Computed values

At the TASK on r2SCAN geometries level, Si (Fd-3m) doped with 1.85 at.% substitutional Te (9.2×10²⁰ cm⁻³) (periodic neutral impurities, r2SCAN lattice of the undoped host, spin-orbit coupling neglected) (remark: the same calculation in HSE06 missed its lab check) shows a rigid-band conductivity effective mass of the pure host at the same free-electron density of 0.361 m₀ and an unscreened ħω_p (undoped host, rigid bands, same electron concentration) of 2.65 eV.